First-principles data

| compound | space group | system | theory | remark | result |
|---|---|---|---|---|---|
| Ag₅Se (101̄0) surface | P6̄2m, no. 189 | 4.4 Å film | r2SCAN | - | N(E) within ~0.2 eV of EF 0.401 states/eV per atom |
| FrKCl₂ (112̄0) surface | R3̄m, no. 166 | 4.7 Å film | HLE16 | - | ionization energy 7.02 eV |
| YSc₂S₃ (112̄0) surface | P3̄m1, no. 164 | 3.7 Å film | LDA | - | N(E) within ~0.2 eV of EF 1.124 states/eV per atom |
| Ca₄Zn₃In | I4/mmm, no. 139 | - | HSE06 | - | N(E) within ~0.2 eV of EF 0.488 states/eV per atom |
| MnNb₅Ge₂ | P4̄m2, no. 115 | - | PBEsol | - | longitudinal wave speed cL in a polycrystal 6.082 km/s; transverse sound velocity vt of the polycrystalline aggregate 3.289 km/s; elastic Debye temperature θD 436.3 K |
| TaNbGe | Pnma | (001) surface, 16.9 Å film | r2SCAN+SOC | - | surface energy γ 2.34 J m⁻² |
| Fe4CoAl2 | R-3m | (0001) surface, 11.5 Å film | SevenNet-0 (machine-learned potential) | - | surface energy γ 2.69 J m⁻² |
| V3Ga2N | P4132 | C substituting for N, 1 in 4 | mBEEF | doubtful: it includes the strain energy of another functional's geometry | energy of substitution 1.17 eV |
| HfNb₂MoC₄ (010) surface | C2/m, no. 12 | 6.3 Å film | PBEsol | - | calculated Eg 0.00 eV |
| ZnGeSbAs | I212121 | - | HSE06 | - | atomic volume 25.5 A^3/atom |
| MgCdSTe | Pmc21 | - | GW (G0W0@HSE06) | - | calculated Eg 2.84 eV |
| CaLa₂HfO₆ | R3, no. 146 | substitutional vanadium on the hafnium site, 1 in 4 | HSE06 | - | unit-cell parameter a 5.869 angstrom; c lattice constant 14.60 angstrom; average nearest-neighbor distance at the 6-coordinate dopant site 1.967 angstrom; change in average atomic volume -2.628 % |
| Cd2Zn3Se2Te3 | Cm | (010) surface, 8.6 Å film | HSE06 | - | ionization energy 5.96 eV |
| SrBiO₂Cl (010) surface | P2₁/m, no. 11 | 8.4 Å film | TM | doubtful: it includes the strain energy of another functional's geometry | surface energy γ 0.57 J m⁻² |
| Ti₅CrRh₄ | P4/mmm, no. 123 | - | PBEsol | - | atomic volume 14.2 A^3/atom |
| SrPt₂As₂ (010) surface | P2₁/c, no. 14 | 8.9 Å film | PBEsol | doubtful: the cells may differ in a second way, such as a distortion that only some of them made, so their differences needn't come from the stated change | N(E) within ~0.4 eV of EF 0.466 states/eV per atom |